triclinic InPtF₆ in P1̄, neutral vacant F site (Va_F) (site 1 of 3), 32 atoms/cell by DFT (PBEsol) (remark: doubtful: the average over energy may be far from the value at the Fermi level itself, and can even change the other way) => DOS near EF (about ±0.4 eV) 0.258 states/eV per atom
ilmenite-type ZnGeO₃ in R3̄, Ag substitutional on Ge (Ag_Ge), on 1 of 8 sublattice sites by MVS => net μ_spin per cell 0.998 μB, largest on-site spin moment 0.360 μB
tetragonal NiSrSiN (100) in P4/nmm, film 7.5 angstroms in thickness by v2-sregTM => DOS near EF (about ±0.2 eV) 0.273 states/eV per atom
trigonal GaZnAg in P3m1, Al substitutional on Ga (Al_Ga), on 1 of 9 sublattice sites by DFT-LDA (remark: doubtful: it includes the strain energy of another functional's geometry) => substitution energy E_sub -0.10 eV
monoclinic ZrAg₂Sr₂Se₅ in C2/m by SevenNet-0+D3(BJ) (machine-learned potential) => heat of formation -1.27 eV atom⁻¹
orthorhombic In₅AsSb₄ (100) in Imm2, film 9.1 angstroms in thickness by DFT (r2SCAN) => nearest-neighbor distance averaged over all atoms 2.749 angstrom, slab thickness d between the centres of the outermost atoms 7.588 angstrom, closest atom–atom distance 2.622 angstrom
tetragonal CrHf₂N₃ (001) in I4/mmm, film 19.7 angstroms in thickness by hybrid DFT (HSE06) (remark: doubtful: it includes the strain energy of another functional's geometry) => surface energy per unit area 1.09 J m-2
Al4In2PSb5 in Aem2 by AM05 (remark: doubtful: it includes the strain energy of another functional's geometry) => mixing energy relative to In₆PSb₅ and Al₆PSb₅ in the Pmm2 structure 3.619 meV/atom
monoclinic Al₃In₃N₄As₂ in Cm by BEEF-vdW => DOS near EF (about ±0.4 eV) 0.086 states/eV per atom
Sb2Te3Se2 in Cm by rev-vdW-DF2 => heat of formation 0.00 eV atom⁻¹
PbMn2I6 in C2/m by rVV10 => heat of formation -0.79 eV atom⁻¹
triclinic Fe₂Si₃Ge₅As₃P₅ in P1 by r²SCAN+rVV10 (remark: doubtful: it includes the strain energy of another functional's geometry) => mixing energy relative to Fe₂Si₈As₃P₅ and Fe₂Ge₈As₃P₅ in the P1 structure 13.45 meV/atom
Zr3SSe3Te2 in P3m1, Sc substituting for Zr (site 3 of 3), 1 in 12 by HSE06+D3(BJ) => DOS near EF (about ±0.4 eV) 0.128 states/eV per atom
monoclinic Ti₅MgN₆ (010) in C2/m, film 13.4 angstroms in thickness by DFT-LDA (remark: doubtful: it includes the strain energy of another functional's geometry) => surface energy per unit area 3.61 J m-2
trigonal Sn₂AgAuCo (112̄0) in P3m1, film 6.5 angstroms in thickness by DFT (PBEsol) (remark: doubtful: the cells may differ in a second way, such as a distortion that only some of them made, so their differences needn't come from the stated change) => vacuum work function 4.52 eV
V4Mo, (0001) film, about 9 Å thick ({111} on the underlying cubic axes), with Ti for the outermost V by r²SCAN+SOC (remark: doubtful) => vacuum work function 3.09 eV